r2SCAN+rVV10 gives scandium-doped wurtzite GaN (33.3% of cation sites) ((0001) film, equibiaxial strain -3%, one SQS realization, cell contents Ga32Sc16N48) (remark: not checked against measurements) an electromechanical coupling kt² of 2.0 %.

scalar-relativistic r2SCAN predicts that a neutral Kr atom interacting with a neutral Mo atom in vacuum (lowest electronic state found, positive when Mo carries the partial positive charge) has a dipole moment (0.3 Å apart) of 0.67 D, a dipole moment (0.35 Å apart) of -2.15 D, a dipole moment (0.4 Å apart) of -1.84 D, a dipole moment (0.45 Å apart) of 1.60 D, a dipole moment (0.5 Å apart) of -0.85 D and a dipole moment (0.6 Å apart) of -1.90 D.

r2SCAN predicts that a Ga atom (bonded to 4 O; 3.40 Å from the defect) at interstitial H (charge +1; as a hydroxyl; nearest metals Ga at 2.5 Å, Ga at 2.6 Å, Ga at 2.9 Å, Ga at 3.0 Å and Ga at 3.3 Å) in am-Ga2O3 (remark: such values missed their lab check; a learned potential made the glass) has a quadrupole coupling C_Q of ⁷¹Ga of 18.4 MHz and a field-gradient asymmetry η of 0.65.

r2SCAN+rVV10 with HSE06 band edges predicts that a Ta_{W} center in 2H-Se2W (chemical potentials referenced to the elemental phases) (remark: not checked against measurements) has a formation energy with Fermi level in mid gap of -1.36 eV and a most stable charge with Fermi level in mid gap of -1 e.

LAK on r2SCAN geometries predicts that an O atom (bonded to 1 Ga and 2 Zn; 3.66 Å from the defect) at interstitial H (charge -1; as a hydroxyl; nearest metals Ga at 2.2 Å, Zn at 2.3 Å, Ga at 2.7 Å, Ga at 2.7 Å and In at 3.0 Å) in amorphous InGaZnO4 (remark: such values missed their lab check; a learned potential made the glass; metals trap two of the electrons, and in HSE06 such forms are almost never as stable as charge +1) has a quadrupole coupling C_Q of ¹⁷O of -3.00 MHz.

LDA predicts that polar orthorhombic Hf0.5Zr0.5O2 (space group 29) with a cation-site Ti fraction of 12.5% (zero external stress, one Hf14Zr14Ti4O64 SQS supercell, one domain, index 1 for the long axis and 3 for the polar axis, pointing along P relative to fluorite) (remark: not checked against measurements; uncertain, as one strain is very soft; functionals disagree widely) has a piezoelectric constant d33 of -3.0 pm/V.

transition-state theory on optB88-vdW//r2SCAN+rVV10 gives the reaction O-[C3H9Si]* + MoO2Cl2 → O-MoO2Cl* + [C3H9Si]Cl at a full inhibitor layer of chlorotrimethylsilane (bound by SiMe3Cl + H* → SiC3H9* + HCl; 2.7 per nm²), less one molecule per cell, on amorphous Al2O3 with 7.2 OH per nm² (1.11 nm² cell, gas at 10 Pa) (remark: not checked against measurements; one patch of a glass that a learned potential made; the slab has a lower form; with estimated vibrations) a log10 of the rate constant of the reaction from the adsorbed state in s⁻¹ (400 °C) of 1.8.

HSE06 on r2SCAN geometries gives an In atom (bonded to 5 O; 3.80 Å from the defect) at interstitial H (charge +1; as a hydroxyl; nearest metals Zn at 2.3 Å, Zn at 2.5 Å, Zn at 2.5 Å, In at 2.6 Å and Ga at 2.7 Å) in amorphous In-Ga-Zn oxide (In:Ga:Zn = 1:1:4) (remark: such values missed their lab check, which had only other elements; a learned potential made the glass) a quadrupole coupling C_Q of ¹¹⁵In of -287 MHz.